DFT results

Y2Te3 in P-1 by r2SCAN+rVV10 -> mean Bader charge (Y) 1.86 e, mean Bader charge (Te) -1.24 e
Sc-Pt-Cu compound Sc4Pt3Cu in #6 by r²SCAN -> mean interband ε2 from 800 to 2500 nm 38
KLiZn2Cl6 in C2/c by r2SCAN+rVV10 -> nearest neighbours (Zn–Cl) 2.24 Å, nearest neighbours (Li–Cl) 2.31 Å, nearest neighbours (K–Cl) 2.97 Å
titanium molybdenum boride Ti2MoB6 in #191 by r²SCAN -> nearest neighbours (B–B) 1.73 Å, nearest neighbours (Ti–B) 2.37 Å, nearest neighbours (Mo–B) 2.38 Å
TlV2(P2O7)2 in #2 by r2SCAN+U -> hole mass (at 13° from [1−11]) 5.4 m_e, hole mass (at 25° from [10−1]) 9.2 m_e, hole mass (at 23° from [111]) 12 m_e
zirconium telluride ZrTe2 in #166 by r2SCAN+rVV10 -> resistivity times mean free path along worst axis 258 ×10⁻¹⁶ Ω m²
MgCdGe2As4 in #82 by r2SCAN+rVV10 -> elastic constant (C16) -1.0 GPa
ScPd6Al5 in Cmmm by r²SCAN -> resistivity times mean free path along worst axis 13.1 ×10⁻¹⁶ Ω m²
potassium lithium titanium sulfide KLiTiS3 in #15 by r²SCAN -> electrons per atom (filled shells, K 3p) 6.0, band centre from the valence band top (filled shells, K 3p) -13.14 eV, electrons per atom (filled shells, Ti 3d) 2.6, electrons per atom (filled shells, S 3p) 4.9, band centre from the valence band top (filled shells, S 3p) -2.14 eV
strontium calcium tin selenide Sr2CaSnSe4 in #10 by r2SCAN+rVV10 -> bulk over shear modulus 1.66, longitudinal sound speed 4.39 km/s, transverse sound speed 2.54 km/s, mean sound speed 2.82 km/s, Debye temperature 274 K, minimum lattice thermal conductivity 0.56 W/(m K)
Sn3GeS4 in Pm by r2SCAN+rVV10 -> mean Bader charge (Sn) 1.02 e, mean Bader charge (Ge) 0.83 e, mean Bader charge (S) -0.98 e
yttrium bismuth antimonide Y2BiSb in #141 by r2SCAN+rVV10 -> volume 30.4 Å³ per atom
Li2ZnHfO4 in I-4m2 by r²SCAN -> mean electron effective mass 0.63 electron masses
Nb-Pd-Ga compound Nb2PdGa3 in #194 by r²SCAN -> mean Bader charge (Nb) 0.76 e, mean Bader charge (Pd) -1.07 e, mean Bader charge (Ga) -0.15 e
hafnium vanadium boride HfV2B4 in #71 by r²SCAN -> absorption of a small sphere in water (400 to 700 nm) 14 μm²/μm³, absorption of a small sphere in water (700 to 1350 nm) 4.6 μm²/μm³
RbGdS2 in R-3m by r2SCAN+rVV10 -> Curie Weiss temperature -11 K
La-Pd-Pt compound La5Pd2Pt5 in #12 by r²SCAN -> states at the Fermi level 0.57 per eV per atom
K2UI2Cl4 in #12 by r2SCAN+U -> other spins edge below the valence band top 0.51 eV, other spins edge above the conduction band bottom 0.98 eV
lithium samarium holmium selenide Li4Sm3HoSe8 in #166 by r²SCAN -> electron density of states mass 0.67 m_e, effective density of conduction states at 300 K 1.4e+19 per cm³, distance to the next conduction band 0.03 eV, hole mass 0.76 m_e, hole density of states mass 1.9 m_e, effective density of valence states at 300 K 6.4e+19 per cm³
PuBrCl in #156 by r2SCAN+rVV10 -> net magnetic moment 2.00 μB per atom
C6H9Cl3O in #14 by r2SCAN+rVV10 -> electrons per atom (filled shells, Cl 3p) 5.1, band centre from the valence band top (filled shells, Cl 3p) -3.15 eV
lanthanum nickel palladium silicide La2Ni3PdSi4 in #115 by r²SCAN -> elastic constant (C11) 221 GPa, elastic constant (C12) 62.2 GPa, elastic constant (C13) 102 GPa, elastic constant (C33) 189 GPa, elastic constant (C44) 88.1 GPa, elastic constant (C66) 37.8 GPa
Ca2YCu9 in P63/mmc by r²SCAN -> states at the Fermi level 0.45 per eV per atom
Ta2MnAl3 in R-3m by r²SCAN -> quadrupole coupling size (Mn) 2.52 MHz, highest NQR line (Mn) 0.671 MHz, field gradient Vzz (Al) -1.74 ×10²¹ V/m², field gradient's asymmetry (Al) 0.08, quadrupole coupling size (Al) 6.16 MHz, highest NQR line (Al) 1.84 MHz
Sr2Pd3AuAl4 in P-4m2 by r²SCAN -> mean Bader basin volume (Sr) 18.4 Å³, mean Bader basin volume (Pd) 31.1 Å³, mean Bader basin volume (Au) 29.9 Å³, mean Bader basin volume (Al) 11.0 Å³
Rb2AsP2 in #69 by HSE06 -> calculated least direct gap 1.20 eV, calculated band gap with spin-orbit coupling 1.16 eV
Co-Rh-Pt compound Co5RhPt6 in #71 by r²SCAN -> states at the Fermi level per eV per atom of its element (Co 3d) 0.56, states at the Fermi level per eV per atom of its element (Rh 4d) 0.64, states at the Fermi level per eV per atom of its element (Pt 5d) 0.27
radium plutonium sulfide RaPuS3 in #62 by r2SCAN+rVV10 -> field gradient Vzz (Ra) 8.97 ×10²¹ V/m², field gradient's asymmetry (Ra) 0.90
TiBO3 in #15 by r2SCAN+U -> net magnetic moment 0.20 μB per atom
zirconium copper sulfide Zr4Cu2S in #12 by r²SCAN -> resistivity times mean free path along worst axis 28.5 ×10⁻¹⁶ Ω m²
C5H5N6NaO in #14 by r2SCAN+rVV10 -> bulk modulus 21 GPa
Rh2Zn in C2/m by r²SCAN -> states at the Fermi level 0.90 per eV per atom